First-principles data

Within HSE06, an interstitially incorporated N$_{2}$ molecule in amorphous indium-gallium oxide (In:Ga molar ratio of 3:1) (site: beside a void, form at q = 0: N$_{2}$ molecule, metal bonds: In at 2.40 Å on the first N, none on the second N, E$_{C}$ − E$_{F}$ = 0 eV, reference: N$_{2}$(g)) (remark: a learned potential made the glass; not checked against measurements; without dispersion; one site in one model; includes a lasting rearrangement of the glass) is found to have an E$_{form}$, charge state 0 of 1.89 eV.

Within r²SCAN+rVV10, the reaction Si-C + H2O → Si-OH + H-C of one molecule with one Si-C bond in Si$_{46}$N$_{32}$C$_{26}$H$_{28}$ model of a-SiCN:H at 21 at% H (transition-state geometry for breaking one typical 1.9 Å bond joining the target Si (neighbors: 2 N, 2 C) to the leaving C (neighbors: 2 H, 2 Si, angles to this bond 107°, 110° and 112°)) (remark: the glass is a bond-switching model) is found to have an imaginary frequency ν‡ with the rest of the glass network frozen of 649 cm^-1, a Si–C distance (attacked atom to leaving atom) of 2.48 Å, a distance between the attacked Si and the O of the molecule of 1.76 Å, a d(O_molecule–H_transferred) of 1.04 Å and a distance between the leaving C and the transferred H of 1.55 Å.

Within HSE06, the nitrogen–vacancy centre (Va$_\text{C}$–N$_\text{C}$) in cubic carbon (C) in #227 (charge -2, spin 1/2, about Cs symmetry, nucleus: C with 4 C at 1.49 to 1.55 Å, 1.49 Å from the atom with the most spin, mean of 2 alike) is found to have a ¹³C Fermi contact term a of -15.7 MHz, an anisotropic ¹³C HFC A$_{aniso}$ (A∥ = A$_{iso}$ + 2A_aniso) of 0.82 MHz, an atomic spin population (Voronoi partitioning) of -0.006 electrons, a s contribution to the site's PAW-sphere spin magnetisation of -0.002 electrons and a p-orbital spin population in the atom's PAW sphere of -0.010 electrons.

Within harmonic transition-state theory on optB88-vdW//rev-vdW-DF2, the reaction Mo(CH2CHCH2)Cp(CO)2* → MoCp(CO)2* + CH2CHCH2* on Mo(110) (remark: the same calculation in rev-vdW-DF2 missed its lab check on barriers; it probably has a faster way to split; only an estimate, as no saddle converged) is found to have a base-10 logarithm of the forward reaction rate constant in s⁻¹ at 200 °C of 11.7, a base-10 logarithm of the forward reaction rate constant in s⁻¹ at 300 °C of 12.0, a base-10 logarithm of the forward reaction rate constant in s⁻¹ at 400 °C of 12.1, a log10 k$_{b}$ (s⁻¹ per site, unit coverages) at 300 °C of -0.4 and a log10 of the reactive sticking coefficient at 300 °C of 0.0.

Within RPBE//r²SCAN+rVV10, the reaction Pb* + F* + Si(CH3)3(OCH3)(g) → Pb(OCH3)* + SiF(CH3)3(g) at a top Pb atom (originally bonded to 7 F) on β-PbF$_{2}$(111) surface (simulation cell with a 1.35 nm² cross-section parallel to the surface) (remark: not checked against measurements) is found to have a reaction energy of ligand uptake of 1.29 eV.

H at a vacancy trap on the N sublattice of trigonal diniobium nitride (Nb$_{2}$N) in #162 (most stable of the nonequivalent N vacancy sites, H neighboring 6 Nb) was studied in r²SCAN, where its smallest ħω of the three localized H modes in a rigid host lattice equals 96 meV, its second-lowest of the three local vibrational mode energies of H (host atoms fixed) equals 106 meV and its highest vibrational mode energy ħω of H (host atoms fixed) equals 106 meV.

the reaction HfHNCl* → HfHN* + Cl* on Hf/N-terminated HfN(100) was studied in rev-vdW-DF2 (remark: this method puts whole depositions too far uphill; the program warned about an electronic state), where its ΔE$_{r}$ (each adsorbed species calculated separately) equals 0.64 eV.

Within r²SCAN+rVV10 + harmonic transition-state theory on rescaled rev-vdW-DF2 geometries and vibrations, inward O diffusion at Cu(110) (1.8 O/nm², most stable site at depth ≤ 2.15 Å → most stable site at 2.15–4.3 Å depth) is found to have a decadic logarithm of the 200 °C rate coefficient in s⁻¹ of 4.7, a decadic logarithm of the 300 °C rate coefficient in s⁻¹ of 6.1 and a decadic logarithm of the 400 °C rate coefficient in s⁻¹ of 7.1.

Within B2GP-PLYP-D3(BJ)//ωB97X-D3(BJ), the ionizing electron–ZrCl(OH)$_{2}$ collision in the gas phase that yields the ZrCl(OH) cation, a neutral OH fragment and 2 free electrons (remark: not checked against measurements) is found to have a thermochemical threshold at 0 K of 12.42 eV.

Within r²SCAN+SOC, Na2In in C2221 (r2SCAN structure, axes a < c < b) (remark: its Fermi surface is small, so slight doping could change this greatly) is found to have a (ρ₀λ)_a, constant mean free path of 289 ×10⁻¹⁶ Ω m², a ρλ along the b axis at constant λ of 382 ×10⁻¹⁶ Ω m², a ρλ along the c axis at constant λ of 269 ×10⁻¹⁶ Ω m² and a resistivity times electron mean free path (same λ for all states, from the directional mean of the conductivity) of 306 ×10⁻¹⁶ Ω m².

Within HSE06 on r²SCAN geometries, a Zn atom (neighbours O at 1.91, 1.91 and 2.05 Å; nearest metal Zn at 2.87 Å; 1.92 Å from the defect) with the most spin in its sphere at an O vacancy (charge +1; the missing O was bonded to 1 In and 2 Zn; nearest metals Zn at 1.9 Å, Zn at 1.9 Å, In at 2.3 Å, Zn at 2.8 Å and Zn at 3.1 Å) in amorphous In-Ga-Zn oxide (In:Ga:Zn = 5:1:6) (remark: a learned potential made the glass; it may ionize in a larger cell; this form is never the stable one in HSE06) is found to have an atomic s spin population ρ$_{s}$ in the PAW sphere of 0.038 electrons, a p-orbital spin population in the atom's PAW sphere of 0.041 electrons and a d spin density integrated over the atom's PAW sphere of 0.011 electrons.

An O atom (bonded to 3 Ga; 2.75 Å from the defect) at an O vacancy (charge 0; the missing O was bonded to 4 Ga; nearest metals Ga at 1.5 Å, Ga at 1.8 Å, Ga at 2.3 Å, Ga at 2.3 Å and Ga at 3.4 Å) in amorphous Ga2O3 was studied in HSE06 on r²SCAN geometries (remark: such values missed their lab check; a learned potential made the glass), where its ¹⁷O quadrupole coupling C_Q (eQV_zz/h) equals 4.37 MHz.

Within RPBE, V_O near the a-HfO$_{2}$/a-In$_{2}$O$_{3}$ interface (1.0 Å into the amorphous HfO2 from interface 1, total charge 0, reaction: the O vacancy + H2 → 2 H on its cations) (remark: one path at one site in one model; an end point may not be fully relaxed; may include a change elsewhere in the stack; the path dips below its end; not checked against measurements) is found to have an E$_{FS}$ − E(site⁰) − E(H$_{2}$, gas) of 0.66 eV.

The reaction ZnCl2(N2H4)* + N2H4(g) → ZnCl2(N2H4)2* at a top Zn atom (originally bonded to 3 O) on bare wurtzite ZnO(10-10) (1.34 nm² cell) was studied in ωB97M-V//r²SCAN+rVV10 (remark: not checked against measurements; a state may be metastable; the last uptake includes an O atom's return to its site), where its reaction energy of ligand uptake equals -0.80 eV.

a free-standing (010) film of 2 cation layers cut from antipolar orthorhombic (Pbca) ZrO2 (indexed on a 10.1 × 5.3 × 5.1 Å cell, bare) was studied in PBEsol on r²SCAN+rVV10 geometries (remark: not checked against measurements; the film left that phase as it relaxed, and what it became depends on the search), where its surface excess energy per unit area relative to the parent crystal, averaged over both sides equals 1.174 J/m2, its E − E(bulk monoclinic P21/c) equals 979.1 meV per cation and its absolute electrostatic potential energy difference between the vacuum regions on either side of the slab equals 0.00 eV.

the SiCl$_{2}$F$_{2}$* → SiCl$_{2}$F* + F* step on the Ni-terminated δ-Ni$_{2}$Si(100) slab (axes b < a < c) was studied in harmonic transition-state theory on RPBE//rev-vdW-DF2 (remark: the path may rise further; only an estimate, as no saddle converged; further bonds break past the saddle), where its log10 k$_{b}$ (s⁻¹ per site, unit coverages) at 300 °C equals 8.3 and its log10 of the reactive sticking coefficient at 300 °C equals -7.7.